r²SCAN run on GaLaY2 in P4/mmm, #123 finished: states at the Fermi level = 0.55 per eV per atom